First-principles data

| Compound | Space group | Case | expt. | Functional | Result |
|---|---|---|---|---|---|
| LiCrV(PO4)2F2 | P1, #1 | - | - | r²SCAN + SOC | m_orb(Cr) for M ∥ [1 −0.03 0.32] -0.028 μB; m_orb(V) for M ∥ [1 −0.03 0.32] -0.018 μB; m_orb(Cr) for M ∥ [0.13 1 0.80] -0.028 μB; m_orb(V) for M ∥ [0.13 1 0.80] -0.020 μB |
| YIrBi | F-43m, #216 | - | - | r²SCAN+rVV10 | wavelength of the reflectance dip 520 nm; reflectance at the dip 34 % |
| L10 TiGa | - | - | - | r2SCAN | real dielectric function ε1(633 nm) 2.9; imaginary relative permittivity (2nk) at 633 nm 17 |
| Li2CuUS4 | P2/m, #10 | - | - | r2SCAN | dNN(Cu–S) 2.36 Å; dNN(Li–S) 2.49 Å; dNN(U–S) 2.53 Å |
| RbSb2Te4 | P-1, #2 | Sb-121 Moessbauer spectrometry | - | r²SCAN+rVV10 | site-averaged isomer shift δIS (rel. to InSb) -4.85 mm/s |
| Np2C3 | I-43d | - | density 12.785 g/cm³ (X-ray) | r2SCAN | modulus of elasticity in shear 85.4 GPa; Young's modulus E 205 GPa; Poisson ratio (ν) 0.20; theoretical density 12.1 g/cc; B 115 GPa; universal anisotropic index 0.03 |
| Ba5Sb2O9(O2) | C2/c, #15 | - | - | r2SCAN | density of states effective mass for electrons 0.99 m₀; effective DOS Nc (T = 300 K) 2.5e+19 cm⁻³; energy offset of the second conduction band from the first 0.20 eV; hole mass 5.3 m₀; hole DOS mass mdh 6.1 m₀; Nv at room temperature 3.8e+20 cm⁻³ |
| Sn3AsTe2 | I4/mmm, #139 | - | - | r²SCAN+rVV10 | occupied As 4p band center relative to the Fermi level -2.78 eV; 5s-projected electron count per Te site in the occupied bands 1.8; occupied Te 5s band center relative to the Fermi level -11.49 eV; 5p-projected electron count per Te site in the occupied bands 4.2; occupied Te 5p band center relative to the Fermi level -3.11 eV |
| Cu2AlS3 | Cc, #9 | - | - | r2SCAN | theoretical Eg 0.0 eV |
| TiNb3Cr8 | P3m1, #156 | - | - | r2SCAN | μ_Ti 0.07 μB |
| ScPt2Au | P4/mmm, #123 | - | - | r2SCAN | elastic constant C11 279 GPa; elastic constant C12 152 GPa; elastic constant C13 153 GPa; elastic constant C33 295 GPa; elastic constant C44 95.3 GPa; elastic constant C66 104 GPa |
| BaCa2SbAs | P4mm, #99 | - | - | r²SCAN+rVV10 | hole eff. mass (ab plane) 1.5 m₀; hole effective mass along c 1.9 m₀ |
| Ac2NI3 | C2/m, #12 | - | - | r²SCAN+rVV10 | 5p-projected electron count per I site in the occupied bands 5.1; occupied I 5p band centre relative to the VBM -2.02 eV |
| CsTlFeBr4 | P21/m | - | - | r²SCAN+U+rVV10 | Vzz at the Cs nucleus 3.26 ×10²¹ V/m²; (Vxx − Vyy)/Vzz at the Cs site 0.51; magnitude of e²qQ/h at the Cs site 0.271 MHz; frequency of the uppermost Cs NQR line 0.056 MHz; Vzz at the Tl nucleus 7.16 ×10²¹ V/m²; (Vxx − Vyy)/Vzz at the Tl site 0.49 |
| Ca3Zn3Al | Cmcm, #63 | - | - | r2SCAN | orbital-resolved DOS at EF for Ca 3d (eV⁻¹ per Ca atom) 0.56; orbital-resolved DOS at EF for Zn 3d (eV⁻¹ per Zn atom) 0.008; orbital-resolved DOS at EF for Al 3p (eV⁻¹ per Al atom) 0.47 |
| Sc2CF2 | R-3m, #166 | - | - | HSE06 | theoretical Eg 1.8 eV |